Simulation summary

orthorhombic K4BaTa6Si4O26 (space group Amm2), Al-for-Si substitution
functional: r2SCAN, against HSE06's band edges
acceptor level position above Ev: 0.90 eV
energy separation between the deepest defect level and the nearest band edge: 0.90 eV

hexagonal CaZnOS (space group P63mc), Ag-for-Zn substitution
functional: r2SCAN, against HSE06's band edges
acceptor level position above Ev: 1.16 eV
energy separation between the deepest defect level and the nearest band edge: 1.16 eV
defect emission peak energy: 2.39 eV
classical barrier for nonradiative carrier capture: 2.93 eV

monoclinic MgMo2O7 (space group P21/c), Li-for-Mg substitution
functional: r2SCAN, against HSE06's band edges
acceptor level position above Ev: 1.55 eV
energy separation between the deepest defect level and the nearest band edge: 1.55 eV

cinnabar (HgS) (space group P3221), Ag on Hg's site
functional: r2SCAN+rVV10, against HSE06's band edges
acceptor level position above Ev: 0.75 eV
energy separation between the deepest defect level and the nearest band edge: 0.75 eV
defect emission peak energy: 1.13 eV
classical barrier for nonradiative carrier capture: 0.95 eV

Cd2TeSe (space group P-4m2), Sb on Te's site
functional: r2SCAN+rVV10, against HSE06's band edges
acceptor level position above Ev: 0.69 eV
energy separation between the deepest defect level and the nearest band edge: 0.66 eV
defect emission peak energy: 0.39 eV
classical barrier for nonradiative carrier capture: 0.14 eV

WZ InP, Be-for-In substitution
functional: a hydrogen-like model (on r2SCAN's band mass)
remark: a hydrogen-like estimate
acceptor level position above Ev: 0.06 eV
energy separation between the deepest defect level and the nearest band edge: 0.06 eV

AgCuCdSiTe4 (space group I-4), Mn on Si's site
functional: r2SCAN+rVV10, against HSE06's band edges
acceptor level position above Ev: 0.48 eV
energy separation between the deepest defect level and the nearest band edge: 0.48 eV

monoclinic Pb5Zr4TiO15 (space group Cm), Lu-for-Zr substitution
functional: r2SCAN, against HSE06's band edges
acceptor level position above Ev: 0.32 eV
energy separation between the deepest defect level and the nearest band edge: 0.32 eV